Calculated properties

hybrid DFT (HSE06) predicts that ordered Ga0.5Al0.5O (space group Ima2) has a calculated minimum direct energy gap of 2.35 eV. hybrid DFT (HSE06) gives Mo2ZrO8 (space group C2/m) a calculated minimum direct energy gap of 4.39 eV. hybrid DFT (HSE06) predicts that IrEr7I12 (space group R-3) (remark: 4f levels left out) has a calculated minimum direct energy gap of 0.95 eV. hybrid DFT (HSE06) predicts that cubic Na3SbSe4 has a calculated minimum direct energy gap of 1.93 eV. hybrid DFT (HSE06) gives orthorhombic InLaO3 a calculated minimum direct energy gap of 4.34 eV, a calculated energy gap including spin-orbit interaction of 4.34 eV, a crystal density of 7.16 g/cm^3 and a ΔE vs. competing phases of -15 meV per atom. hybrid DFT (HSE06) gives SnCaF4 (space group P4/mmm) a calculated minimum direct energy gap of 5.04 eV and a calculated energy gap including spin-orbit interaction of 4.51 eV. hybrid DFT (HSE06) predicts that TmScB2O6 (space group R-3) (remark: 4f levels left out) has a calculated minimum direct energy gap of 6.61 eV and a calculated energy gap including spin-orbit interaction of 6.61 eV. hybrid DFT (HSE06) gives GaCdCuS3 (space group Cc) a calculated minimum direct energy gap of 1.75 eV. hybrid DFT (HSE06) gives CaGeN2 (space group I-42d) a calculated minimum direct energy gap of 4.09 eV, a calculated energy gap including spin-orbit interaction of 4.09 eV, a crystal density of 4.44 g/cm^3 and a ΔE vs. competing phases of 9 meV per atom. r2SCAN+U predicts that Li6Fe2O7 (space group P21212) has a calculated minimum direct energy gap of 0.81 eV. r2SCANh gives Li7SbO6 (space group R3) a calculated minimum direct energy gap of 5.71 eV, a crystal density of 3.48 g/cm^3 and a ΔE vs. competing phases of 24 meV per atom. hybrid DFT (HSE06) gives UCa3O6 (space group P21/c) a calculated minimum direct energy gap of 4.11 eV. hybrid DFT (HSE06) predicts that ordered CaZr0.5Ti0.5SiO5 (space group P-1) has a calculated minimum direct energy gap of 5.05 eV and a calculated energy gap including spin-orbit interaction of 5.02 eV. HSE06+D3 gives Sc2CBr2 (space group R-3m) a calculated minimum direct energy gap of 1.98 eV, a calculated energy gap including spin-orbit interaction of 1.35 eV, a crystal density of 4.57 g/cm^3 and a ΔE vs. competing phases of -69 meV per atom. hybrid DFT (HSE06) gives ZrMgF6 (space group Fm-3m) a calculated minimum direct energy gap of 9.14 eV. hybrid DFT (HSE06) predicts that Hf2CN4 (space group P-3m1) has a calculated minimum direct energy gap of 3.90 eV. r2SCAN+rVV10 gives K4GeSe4 (space group Pnma) a calculated minimum direct energy gap of 2.07 eV. hybrid DFT (HSE06) predicts that wurtzite-derived MoZn3N4 has a calculated minimum direct energy gap of 3.56 eV and a calculated energy gap including spin-orbit interaction of 3.28 eV. hybrid DFT (HSE06) gives Ca3TeO6 (space group R-3) a calculated minimum direct energy gap of 5.26 eV and a calculated energy gap including spin-orbit interaction of 4.96 eV. hybrid DFT (HSE06) gives ordered BeTe0.6Se0.4 (space group C2) a calculated minimum direct energy gap of 3.27 eV. hybrid DFT (HSE06) predicts that In2Sb2C4N2H16Se7 (space group C2/c) has a calculated minimum direct energy gap of 3.07 eV. hybrid DFT (HSE06) predicts that Tb2(CN2)3 (space group C2/m) (remark: 4f levels left out) has a calculated minimum direct energy gap of 3.75 eV. hybrid DFT (HSE06) gives antiperovskite Sr3GeO (space group Pnma) a calculated minimum direct energy gap of 0.75 eV. hybrid DFT (HSE06) gives NiBi2O6 (space group P42/mnm) a calculated minimum direct energy gap of 0.78 eV and a crystal density of 8.49 g/cm^3. hybrid DFT (HSE06) gives In2MgCu2S5 (space group Cm) a calculated minimum direct energy gap of 1.30 eV, a calculated energy gap including spin-orbit interaction of 1.29 eV, a crystal density of 4.12 g/cm^3 and a ΔE vs. competing phases of 19 meV per atom. hybrid DFT (HSE06) predicts that Ta2Sr3O8 (space group C2/c) has a calculated minimum direct energy gap of 5.62 eV. r2SCANh gives Cu2B2Se3S (space group C2) a calculated minimum direct energy gap of 2.27 eV, a calculated energy gap including spin-orbit interaction of 2.26 eV, a crystal density of 5.38 g/cm^3 and a ΔE vs. competing phases of 8 meV per atom. hybrid DFT (HSE06) gives ordered AlTe0.5Se0.5 (space group R3m) a calculated minimum direct energy gap of 2.06 eV. hybrid DFT (HSE06) predicts that Sn3W(PO4)6 (space group R3) has a calculated minimum direct energy gap of 4.22 eV and a calculated energy gap including spin-orbit interaction of 4.08 eV. r2SCAN0 predicts that Sr2O(SO4) (space group C2/m) has a calculated minimum direct energy gap of 5.70 eV, a crystal density of 3.91 g/cm^3 and a ΔE vs. competing phases of 81 meV per atom. hybrid DFT (HSE06) gives HgCuAgSiS4 (space group Pc) a calculated minimum direct energy gap of 1.60 eV. hybrid DFT (HSE06) gives Fe-langasite TaFe3Sr3Si2O14 a calculated minimum direct energy gap of 4.36 eV, a calculated energy gap including spin-orbit interaction of 4.17 eV, a crystal density of 4.78 g/cm^3 and a ΔE vs. competing phases of -1 meV per atom.